| crystal | symmetry | system | theory | result |
|---|---|---|---|---|
| NaLiGe2Cl6 | R3 | - | GGA-PBEsol | elastic constant C44 6.46 GPa; Poisson's ratio (Hill average) 0.260; longitudinal speed of sound in a polycrystal 2.498 km/s; transverse speed of sound in a polycrystal 1.423 km/s; elastic Debye temperature 160.4 K |
| Pt5W | P4/mmm | constrained to the CrPt5 lattice | r²SCAN | elastic constant C44 108.8 GPa; Poisson's ratio (Hill average) 0.361; longitudinal speed of sound in a polycrystal 4.531 km/s; transverse speed of sound in a polycrystal 2.112 km/s; elastic Debye temperature 286.8 K |
| BaCsP | F-43m | - | GGA-PBEsol | elastic constant C44 3.43 GPa; median energy of the optical transitions 3.054 eV; Poisson's ratio (Hill average) 0.371; longitudinal speed of sound in a polycrystal 2.723 km/s; transverse speed of sound in a polycrystal 1.233 km/s; elastic Debye temperature 121.1 K |
| K2TeCl4I2 | I4/m | - | PET-OMat-S (machine-learned potential) | elastic constant C44 3.97 GPa; Poisson's ratio (Hill average) 0.282; longitudinal speed of sound in a polycrystal 1.837 km/s; transverse speed of sound in a polycrystal 1.013 km/s; elastic Debye temperature 100.1 K |
| AgBaPb6 | P4/mmm | - | PET-MAD-S 1.6 (machine-learned potential) | elastic constant C44 0.87 GPa; Poisson's ratio (Hill average) 0.450; longitudinal speed of sound in a polycrystal 2.203 km/s; transverse speed of sound in a polycrystal 0.667 km/s; elastic Debye temperature 69.85 K |
| Nb7Sn | I4/mmm | - | MACE-MPA-0 (machine-learned potential) | elastic constant C44 34.15 GPa; Poisson's ratio (Hill average) 0.398; longitudinal speed of sound in a polycrystal 5.160 km/s; transverse speed of sound in a polycrystal 2.123 km/s; elastic Debye temperature 270.3 K |
| Pt7Ta | I4/mmm | - | GFN1-xTB (tight binding) | elastic constant C44 20.34 GPa; Poisson's ratio (Hill average) 0.434; longitudinal speed of sound in a polycrystal 3.512 km/s; transverse speed of sound in a polycrystal 1.200 km/s; elastic Debye temperature 159.1 K |
| GeMgS2 | P4/mmm | - | GGA-PBEsol | elastic constant C44 36.41 GPa; Poisson's ratio (Hill average) 0.229; longitudinal speed of sound in a polycrystal 6.208 km/s; transverse speed of sound in a polycrystal 3.680 km/s; elastic Debye temperature 461.1 K |